DFT results

rhombohedral magnesium orthotellurate (R-3) by r²SCAN+rVV10 -> formation enthalpy -2.4 eV per atom
tetragonal AlFe4(110) surface (I4/m) by DFT (r2SCAN) -> surface energy per unit area 2.4 J/m2
monoclinic Tb5S7 (C2/m) by r²SCAN+rVV10 (remark: 4f moments left out) -> magnetic moment 0.0 μB per atom
bcc iron(211) surface (Im-3m) by DFT (r2SCAN) -> surface energy per unit area 2.6 J/m2; vs observed: Fe (α (bcc), Im-3m): mean surface energy 2.2 J/m²
hexagonal Al3PtMg3Ge2 (P-62m) by DFT (r2SCAN) -> cell volume per atom 17 Å3/atom
tetragonal SnCd2Se4 (I-4) by TASK -> theoretical TASK lowest direct band gap minus fundamental band gap 0.00 eV
Sc4GeTe3 (P2/c) by DFT (r2SCAN) -> mean interband contribution to Im ε between 800 and 2500 nm 10.2, average C_abs/V of a small sphere in water (λ = 700–1350 nm) 8.9 μm² per μm³, average C_abs/V of a small sphere in water (λ = 400–700 nm) 13.6 μm² per μm³
tetragonal Ga5Mn2Sc(112) surface (I4/mmm) by DFT (r2SCAN) -> WF 4.2 eV
tetragonal Al4MnZnS8 (P-4) by r²SCAN+rVV10 (remark: without scattering by spins) -> lattice thermal conductivity along the a axis at 300 K from the Boltzmann transport equation with r2SCAN 10.17 W/mK, κ_L along b at 300 K (r2SCAN, phonon BTE) 10.17 W/mK, r2SCAN BTE lattice thermal conductivity along c at 300 K 11.12 W/mK, average LTC at 300 K excluding isotope scattering, from r2SCAN Boltzmann transport calculations 10.69 W/mK, lattice thermal conductivity along the most conductive direction at 300 K (BTE, r2SCAN) 11.12 W/mK
Sr2CuTeO6 (I4/m) by hybrid DFT (HSE06) (remark: with a line 83% as strong at 375 cm⁻¹) -> frequency ω of the mode with the highest IR intensity at the HSE06 level 668 cm-1
orthorhombic HgNd4S2 (Cmcm) by DFT (r2SCAN) -> formation enthalpy -1.5 eV per atom
monoclinic V3Si2O8 (P2_1/c), temperature: 300, grain: 20 by Boltzmann equation in PET-OMat, on a structure that the potential relaxed and DFT didn't (remark: without scattering by spins) -> average κ_L at 300 K (MLIP, BTE) 12.37 W/mK, κ_L along the highest-κ_L direction (BTE, MLIP, 300 K) 14.80 W/mK, lattice thermal conductivity along the least conductive direction at 300 K (BTE, machine-learned potential) 8.83 W/mK, MLIP-based Boltzmann-transport lattice thermal conductivity anisotropy (highest/lowest direction) at 300 K 1.68, directionally averaged lattice thermal conductivity κ_L of the isotopically pure crystal at 300 K from the phonon BTE with an ML potential 12.39 W/mK, κ_lat (a axis, 300 K, MLIP-BTE) 10.44 W/mK
triclinic Ta2LaSrO3N3 (P1) by DFT (r2SCAN) -> cell volume per atom 13 Å3/atom
monoclinic aluminium niobate by r²SCANh -> theoretical bandgap 5.0 eV
cubic AgCu4Ti (F-43m) by anisotropic Eliashberg theory in r²SCAN -> anisotropic Eliashberg T_c (r2SCAN) 5.1 K
orthorhombic Ga6Ba5O14 (Cmc2_1) by Boltzmann equation in r²SCAN -> wave-like tunneling fraction of the lattice thermal conductivity at 300 K from the Boltzmann transport equation with r2SCAN 23.04 %, r2SCAN BTE mode-averaged phonon linewidth normalized by frequency at 300 K 2.53 %